Computed values

hexagonal RbSrBO3 [P63/mmc, no. 194]
functional: DFT-r2SCAN
mean Bader basin volume (Rb): 23.8 Å³
mean Bader basin volume (Sr): 16.9 Å³
mean Bader basin volume (B): 1.7 Å³
mean Bader basin volume (O): 17.2 Å³

orthorhombic La2RhAuCd4 [Amm2, no. 38]
functional: DFT-r2SCAN
mean Bader basin volume (La): 23.4 Å³
mean Bader basin volume (Rh): 22.7 Å³
mean Bader basin volume (Au): 25.7 Å³
mean Bader basin volume (Cd): 23.4 Å³

tetragonal Am2Bi [I4/mmm, no. 139]
functional: r²SCAN+rVV10
mean Bader basin volume (Am): 27.4 Å³
mean Bader basin volume (Bi): 41.6 Å³

cubic Cu3SbSe4 [P-43m, no. 215]
functional: DFT-r2SCAN
mean Bader basin volume (Cu): 15.0 Å³
mean Bader basin volume (Sb): 24.8 Å³
mean Bader basin volume (Se): 27.8 Å³

orthorhombic Mg8Pd2Pt [Immm, no. 71]
functional: DFT-r2SCAN
mean Bader basin volume (Mg): 7.1 Å³
mean Bader basin volume (Pd): 46.1 Å³
mean Bader basin volume (Pt): 52.0 Å³

tetragonal K3RuO4F [I4/mcm, no. 140]
functional: DFT-r2SCAN
mean Bader basin volume (K): 19.1 Å³
mean Bader basin volume (Ru): 12.5 Å³
mean Bader basin volume (O): 17.2 Å³
mean Bader basin volume (F): 18.0 Å³

monoclinic Pd8Al2S [C2/m, no. 12]
functional: DFT-r2SCAN
mean Bader basin volume (Pd): 17.2 Å³
mean Bader basin volume (Al): 5.9 Å³
mean Bader basin volume (S): 13.6 Å³

tetragonal RhPtAl2 [P4/mmm, no. 123]
functional: DFT-r2SCAN
mean Bader basin volume (Pt): 23.6 Å³
mean Bader basin volume (Rh): 21.5 Å³
mean Bader basin volume (Al): 5.1 Å³

hexagonal Eu4OBr6 [P63mc, no. 186]
functional: r²SCAN+rVV10
mean Bader basin volume (Eu): 20.2 Å³
mean Bader basin volume (O): 15.0 Å³
mean Bader basin volume (Br): 34.6 Å³

orthorhombic CsBa2I5 [Immm, no. 71]
functional: r²SCAN+rVV10
mean Bader basin volume (Cs): 44.3 Å³
mean Bader basin volume (Ba): 28.8 Å³
mean Bader basin volume (I): 55.5 Å³

orthorhombic CsHg2F8 [Immm, no. 71]
functional: DFT-r2SCAN
mean Bader basin volume (Cs): 36.5 Å³
mean Bader basin volume (Hg): 16.0 Å³
mean Bader basin volume (F): 15.5 Å³

Hg2TeO5 [Pna21]
functional: DFT-r2SCAN
mean Bader basin volume (Hg): 19.2 Å³
mean Bader basin volume (Te): 8.7 Å³
mean Bader basin volume (O): 12.4 Å³